the gas-phase dissociative electron attachment e⁻ + GaCl(NMe2)2 → GaCl(NMe2)⁻ + NMe2 / PBE0-D3(BJ)//ωB97X-D3(BJ) (remark: not checked against measurements) / 0 K thermochemical limit for the reaction: 0.68 eV
gas-phase dissociative electron attachment e⁻ + La(iPr-fmd) → La + iPr-fmd⁻, iPr-fmd: N,N'-diisopropylformamidinato / PBE0-D3(BJ)//ωB97X-D3(BJ) (remark: not checked against measurements; a ground state's spin is unsure; an atom's spin-orbit lowering may be too small) / 0 K thermochemical limit for the reaction: 2.39 eV
gas-phase dissociative ionization e⁻ + Sn(OMe)4 → Sn(OMe)3 + OCH3⁺ (rearranged) + 2 e⁻ / r2SCAN-D4//ωB97X-D3(BJ) (remark: not checked against measurements) / 0 K thermochemical limit for the reaction: 10.16 eV
the gas-phase ion-pair formation e⁻ + Ru(acac)2(CO) → Ru(acac)2⁻ + CO⁺ + e⁻, acac: acetylacetonato / ωB97M-V//ωB97X-D3(BJ) (remark: not checked against measurements) / 0 K thermochemical limit for the reaction: 14.78 eV
Cl⁻ formation from gaseous LaCl2Br by electron-induced ion-pair dissociation, leaving LaClBr⁺ / PBE0-D3(BJ)//ωB97X-D3(BJ) (remark: not checked against measurements) / 0 K thermochemical limit for the reaction: 7.66 eV
gas-phase reaction e + Sc(SH)2 → SH⁺ + Sc(SH) + 2e / ωB97M-V//ωB97X-D3(BJ) (remark: not checked against measurements; a ground state's spin is unsure; spin-contaminated) / 0 K thermochemical limit for the reaction: 14.12 eV
electron-induced loss of a singly charged fluorine cation from gas-phase SiFClI2 leaving neutral SiClI2 and 2 free electrons / CCSD(T)//ωB97X-D3(BJ) (remark: not checked against measurements) / 0 K thermochemical limit for the reaction: 23.66 eV
the gas-phase dissociative electron attachment e⁻ + GaCl2(SMe) → GaCl2 + SMe⁻ / CCSD(T)//ωB97X-D3(BJ) (remark: not checked against measurements) / 0 K thermochemical limit for the reaction: 1.54 eV